Simulation summary

compound  space group  system  method  remark  result  lab value
La5Ru2Ga intermetallic  #69  Lu replacing La (site 1 of 3), 1 in 20  MS-B86bl  doubtful: it includes the strain energy of another functional's geometry  substitution energy -0.17 eV  -
wolframite-type scandium niobate  #13  Bi replacing Nb, 1 in 4  mBEEF  doubtful: it includes the strain energy of another functional's geometry  substitution energy 7.40 eV  -
Ti3Nb2C2N3  #139  -  PBEsol  -  minimum optical phonon frequency ω_min at the Γ point (imaginary modes negative) 119.3 cm-1  -
Al5GaSe6  Cm  -  r2SCAN+D3(BJ)  -  V/N 24.9 Å³ per atom  -
CuIn2Se3Cl  Cm  (010) surface, 10.2 Å film  LDA  -  E_vac − E_CBM 4.67 eV  -
CdZn2Se3 (cadmium zinc selenide)  #156  (11-20) slab, 4.1 Å film  PBE0@PBE  -  calculated band gap 3.86 eV  -
delafossite YCuO2  #166  -  DD-RSH-CAM  -  calculated widest band gap in the vicinity of the Fermi level 5.096 eV; calculated HOMO-LUMO gap 5.096 eV  YCuO2 (phase not stated): optical gap = 3.5 eV
Rb2ZnGe  Cmcm  -  revM11  -  calculated widest band gap in the vicinity of the Fermi level 4.859 eV; calculated HOMO-LUMO gap 4.859 eV  -
Ca3Mg3In2Ga  -  (10-10) film, about 14 Å thick (on the ordered crystal's own axes), with Sr for the outermost Ca  r2SCAN  -  electron work function 2.93 eV  -
La3Pt4 intermetallic  #148  Ca replacing La, 1 in 12  HSE06  doubtful: it includes the strain energy of another functional's geometry  substitution energy 0.75 eV  -
Ta3Pd intermetallic  #65  (100) slab, 3.4 Å film  r2SCAN  -  surface formation energy 2.71 J m⁻²  -
Ni8Sb (nickel antimonide)  #139  neutral Ni vacancy (next to 10 Ni and 2 Sb), 27-atom cell  HSE06  -  density of states within about 0.4 eV of the Fermi energy 0.339 states/eV per atom; spin polarisation near the Fermi level -21.10 %; total magnetic moment per cell 17.32 μ_B; maximum local spin moment 0.932 μ_B  -
GaAl5As5Sb  P3m1  neutral As-on-Al antisite (site 1 of 5), 48-atom cell  r2SCAN  -  average outward relaxation of the first-neighbor shell around the defect 0.130 angstrom; displacement d_max of the most displaced host atom 0.137 angstrom  -
Ba2LaRuO6  R-3  -  PBEsol+DMFT  not the ground state  maximum PM-phase persistent d-shell moment 2.409 μ_B; largest instantaneous d-shell magnetic moment 2.719 μ_B  -
Nb3WMo2 intermetallic  -  film with its surfaces parallel to the (001) planes, about 14 Å thick ({110} on the underlying cubic axes), with Ta for the outermost Mo  r2SCAN  -  electron work function 4.72 eV  -
Mg2RuH6  Fm-3m  (111) surface, 3.8 Å film  PBEsol+DMFT  -  maximum PM-phase persistent d-shell moment 0.021 μ_B; largest instantaneous d-shell magnetic moment 1.188 μ_B  -
Fe  R-3m  (0001) surface, 13.5 Å film  AM05  -  electron work function 5.07 eV  Fe (bcc, Im-3m): work function = 4.6 eV
RbK2Bi intermetallic  #187  Sr replacing K (next to 3 Bi and 6 K), 1 in 12  PBEsol  -  substitution energy -0.29 eV  -
Ag2PtF6 (silver platinum fluoride)  #148  Zn replacing Ag, 1 in 8  PBEsol  -  total magnetic moment per cell 0.997 μ_B; maximum local spin moment 0.200 μ_B  -
Hf2Se3 (hafnium selenide)  #148  -  PBEsol  -  density of states within about 0.4 eV of the Fermi energy 0.400 states/eV per atom  -
alpha-tantalum  -  -  EAM (force field)  -  v_L (polycrystal) 4.121 km s⁻¹; aggregate shear-wave velocity V_S 2.022 km s⁻¹; Debye temperature Θ_D from the average sound velocity 257.9 K  longitudinal speed of sound = 4240 m/s, or 4.24 km/s (293 K), transverse speed of sound = 2.03 km/s, Debye temperature = 230 K (calorimetric, low temperature)
Nb5C2 (niobium carbide)  #15  (110) slab, 10.0 Å film  r2SCAN  -  density of states within about 0.2 eV of the Fermi energy 0.545 states/eV per atom  -
PdO2F2  P-1  neutral F vacancy (site 2 of 2), 30-atom cell  r2SCAN+rVV10  -  calculated widest band gap in the vicinity of the Fermi level 0.545 eV; calculated HOMO-LUMO gap 0.545 eV  -
Ti2Sn3S4Se6  P1  -  LDA  -  calculated HOMO-LUMO gap 0.073 eV  -